| Compound | Symmetry | Case | Functional | Remark | Result |
|---|---|---|---|---|---|
| amorphous Ta2O5 surface bearing 4.7 OH groups per nm² | - | reaction SiMe2(NMe2)2 → SiMe2(NMe2)* + NMe2* (SiMe2(NMe2)2 = bis(dimethylamino)dimethylsilane), 1.27 nm² cell | r²SCAN+rVV10 | one patch of a glass that a learned potential made; the slab has a lower form | d_TS(Si–O) of the bond formed in the reaction 1.94 Å; d_TS(N–Ta) of the bond formed in the reaction 2.22 Å; d_TS(Si–N) of the bond cleaved in the reaction 2.05 Å; lower bound on ν_imag of the transition state 54 cm⁻¹ |
| hexagonal LuCuSi (lutetium copper silicide) | P63/mmc | r2SCAN structure | r²SCAN with spin–orbit coupling + Boltzmann transport with a constant mean free path | the same calculation in r2SCAN missed its lab check; the mean Hall coefficient's sign depends on the scattering that is assumed | weak-field ordinary Hall coefficient at 295 K with the magnetic field along the a axis -1.57 ×10⁻¹⁰ m³/C; normal Hall coefficient at 295 K in a weak magnetic field parallel to c (negative for n-type conduction) -4.97 ×10⁻¹⁰ m³/C; ordinary Hall effect (OHE) coefficient averaged over orientations at 295 K (weak field, negative for electrons) -2.70 ×10⁻¹⁰ m³/C |
| elementary step CHC* + O* → C2* + OH* on Co(0001) | - | - | r²SCAN+rVV10//rev-vdW-DF2 | the same calculation in rev-vdW-DF2 missed its lab check | activation energy E_a (reference: reactants adsorbed separately) 1.24 eV |
| Hf(NMe2)4 adsorbed on Ge(100)-(2×1), with one OH and one H on each dimer, and every OH on the same side of the row | - | coverage 0.78 per nm², intact | RPBE-D3//r²SCAN+rVV10 | not checked against measurements; at best metastable, as a reacted form is lower in r2SCAN+rVV10 | binding energy to the surface (negative if bound) -1.08 eV |